r2SCAN+rVV10 run on Ge(100)-(2×1), with one H on each dimer atom, after replacing 4.7 H per nm² by F, 1.28 nm² cell finished: mean Bader charge per added fluorine atom bonded to 1 Ge = -0.70 e, r(F-Ge), average bond length for added F atoms bonded to 1 Ge = 1.741 Å
r2SCAN+rVV10 run on ZrN(100), bare before modification, with each of 1.2 N per nm² replaced by 2 O, 0.84 nm² cell finished: mean Bader charge per added oxygen atom bonded to 5 Zr = -1.44 e, r(O-Zr), average bond length for added O atoms bonded to 5 Zr = 2.324 Å
r2SCAN+rVV10 run on F-covered W(100) at a coverage of 30.0 F atoms/nm², starting from the clean surface, 0.80 nm² cell (remark: a rebuilt layer, which a real surface needn't reach; r2SCAN+rVV10's magnetism here may be an artefact) finished: mean Bader charge per added fluorine atom bonded to 2 W = -0.69 e, r(F-W), average bond length for added F atoms bonded to 2 W = 2.105 Å
r2SCAN+rVV10 run on AlN(10-10), with one OH on each top Al and one H on each top N, after replacing 4.3 OH per nm² by Br, 0.93 nm² cell (remark: the starting surface has a lower form) finished: mean Bader charge per added bromine atom bonded to 1 Al = -0.79 e, r(Br-Al), average bond length for added Br atoms bonded to 1 Al = 2.304 Å
r2SCAN+rVV10 run on N-covered Rh(100) at a coverage of 3.5 N atoms/nm², starting from the clean surface, 1.15 nm² cell (remark: its electronic state is in doubt) finished: mean Bader charge per added nitrogen atom bonded to 4 Rh = -0.83 e, r(N-Rh), average bond length for added N atoms bonded to 4 Rh = 2.008 Å
r2SCAN+rVV10 run on GaN(0001) (0.75 ML NH2 and 0.25 ML NH3 filling the Ga top sites) + 5.7 HF adsorbed per nm², 1.05 nm² cell (remark: the polar slab has an unscreened field) finished: mean Bader charge per added hydrogen atom bonded to 1 N = 0.43 e, r(H-N), average bond length for added H atoms bonded to 1 N = 1.027 Å
r2SCAN+rVV10 run on initially bare hexagonal La2O3(0001), after adsorbing 0.8 HF per nm², 1.20 nm² cell (remark: a rebuilt layer, which a real surface needn't reach) finished: mean Bader charge per added fluorine atom bonded to 3 La = -0.84 e, r(F-La), average bond length for added F atoms bonded to 3 La = 2.531 Å
r2SCAN+rVV10 run on 4H-SiC(000-1), with one H on each top C atom, after adsorbing 3.1 HF per nm², 0.98 nm² cell (remark: a rebuilt layer, which a real surface needn't reach; on the hexagonally stacked one of this polytype's two terraces) finished: mean Bader charge per added hydrogen atom bonded to 1 C = -0.02 e, r(H-C), average bond length for added H atoms bonded to 1 C = 1.081 Å
r2SCAN+rVV10 run on initially clean GaAs(110) with 0.7 adsorbed HBr molecules per nm², 1.35 nm² cell finished: mean Bader charge per added bromine atom bonded to 1 Ga = -0.56 e, r(Br-Ga), average bond length for added Br atoms bonded to 1 Ga = 2.336 Å
r2SCAN+rVV10 run on HBr/a-HfO2 (coverage 5.0 nm⁻², clean starting surface), 1.20 nm² cell (remark: a rebuilt layer, which a real surface needn't reach; one patch of a glass that a learned potential made) finished: mean Bader charge per added hydrogen atom bonded to 1 O = 0.61 e
r2SCAN+rVV10 run on fluorinated MgO(111) surface, 13.1 bridge-bonded F per nm², carrying 6.6 adsorbed HF per nm², 0.92 nm² cell (remark: a rebuilt layer, which a real surface needn't reach) finished: mean Bader charge per added fluorine atom bonded to 2 Mg = -0.89 e, r(F-Mg), average bond length for added F atoms bonded to 2 Mg = 1.905 Å
r2SCAN+rVV10 run on initially bare rutile SnO2(110), after adsorbing 3.1 HF per nm², 1.29 nm² cell (remark: sensitive to the slab's thickness) finished: mean Bader charge per added hydrogen atom bonded to 1 O = 0.65 e, r(H-O), average bond length for added H atoms bonded to 1 O = 0.985 Å
r2SCAN+rVV10 run on diamond(100)-(2×1), with one H on each dimer atom, after adsorbing 7.9 O per nm², 1.01 nm² cell finished: mean q_Bader(O) for added O bonded to 1 C and 1 H = -1.19 e, average O–C bond distance of added O atoms bonded to 1 C and 1 H = 1.414 Å, avg. O–H bond length, added O coordinated by 1 C and 1 H atoms = 0.982 Å
r2SCAN+rVV10 run on initially bare InP(110), after adsorbing 10.9 Cl per nm², 1.47 nm² cell (remark: a rebuilt layer, which a real surface needn't reach) finished: mean Bader charge per added chlorine atom bonded to 2 In = -0.63 e, r(Cl-In), average bond length for added Cl atoms bonded to 2 In = 2.623 Å
r2SCAN+rVV10 run on reorganized form of the bare monoclinic ZrO2 (001) facet after removal of 5.6 O/nm² and addition of 2 Cl in place of each, 1.07 nm² cell (remark: a rebuilt layer, which a real surface needn't reach) finished: mean Bader charge per added chlorine atom bonded to 2 Zr = -0.65 e, r(Cl-Zr), average bond length for added Cl atoms bonded to 2 Zr = 2.594 Å
r2SCAN+rVV10 run on Cl-covered buckled-dimer Si0.5Ge0.5(100)-p(2×2) (8.2 Cl per nm², starting from the bare surface), 1.23 nm² cell (remark: a rebuilt layer, which a real surface needn't reach; one random arrangement of the alloy) finished: mean Bader charge per added chlorine atom bonded to 1 Si = -0.77 e, r(Cl-Si), average bond length for added Cl atoms bonded to 1 Si = 2.063 Å
r2SCAN+rVV10 run on N-covered Al(100) at a coverage of 18.9 N atoms/nm², starting from the clean surface, 1.27 nm² cell (remark: a rebuilt layer, which a real surface needn't reach) finished: mean QTAIM charge of added nitrogen bonded to 4 neighbouring Al, with at least one such neighbour more than 0.6 Å above it = -2.50 e, ⟨d(N–Al)⟩ for added N with 4-fold Al coordination and at least one bonded Al more than 0.6 Å above it = 1.915 Å
r2SCAN+rVV10 run on bare NbN(100) following hydrogen adsorption, 10.3 × 10¹⁴ cm⁻² H added, 0.78 nm² cell (remark: a rebuilt layer, which a real surface needn't reach) finished: mean Bader charge per added hydrogen atom bonded to 1 Nb = -0.49 e, r(H-Nb), average bond length for added H atoms bonded to 1 Nb = 1.825 Å
r2SCAN+rVV10 run on SrO-terminated, hydroxylated and reconstructed tetragonal SrTiO3(001) surface with two-Sr-bridging OH and lattice OH, after exchanging 5.0 OH per nm² for Cl, 1.21 nm² cell (remark: a rebuilt layer, which a real surface needn't reach) finished: mean Bader charge per added chlorine atom bonded to 2 Sr = -0.82 e, r(Cl-Sr), average bond length for added Cl atoms bonded to 2 Sr = 2.861 Å